DFT results

1. rutile RuO2(100) on top of fcc Cu(111), coincidence cell 2: r²SCAN+rVV10 interfacial work of separation 2.03 J/m2, shortest nearest-neighbor distance across the interface 1.94 angstrom, contact potential difference 0.817 eV
2. C2/m Al2O3(100) on I-42d CuBS2(110): r²SCAN+rVV10 interfacial work of separation 0.299 J/m2, shortest nearest-neighbor distance across the interface 2.87 angstrom, potential step due to the interface dipole 0.309 eV
3. hexagonal CdS(11-20) on top of monoclinic Nb2O5(111): r²SCAN+rVV10 interfacial work of separation 0.574 J/m2, shortest nearest-neighbor distance across the interface 2.23 angstrom, potential step due to the interface dipole -0.244 eV
4. Mo(110) on LiNbO3(11−20) (lithium niobate type): r²SCAN+rVV10 (remark: this method failed a lab check: a work of adhesion's change between two substrates) interfacial work of separation 2.19 J/m2, work of adhesion (limited to the metal's work of cohesion) 2.19 J/m2, Young's contact angle 111 °
5. P4/mmm Sr2Nb5O9(001) on Fm-3m CaO(100): r²SCAN+rVV10 (remark: this method failed a lab check: work of separation) interfacial work of separation 1.06 J/m2
6. Fm-3m SrS(100) on Ia-3d Y3Al5O12(100): r²SCAN+rVV10 interfacial work of separation 0.908 J/m2, shortest nearest-neighbor distance across the interface 2.25 angstrom, potential step due to the interface dipole -0.361 eV
7. P42/nmc HfO2(100) on Ia-3 Lu2O3(110): r²SCAN+rVV10 interfacial work of separation 3.47 J/m2, shortest nearest-neighbor distance across the interface 2.07 angstrom, potential step due to the interface dipole 0.899 eV
8. rhombohedral Sr2NBr(10-14) on top of trigonal CaMg2As2(0001): r²SCAN+rVV10 interfacial work of separation 0.981 J/m2, shortest nearest-neighbor distance across the interface 2.05 angstrom, potential step due to the interface dipole -1.30 eV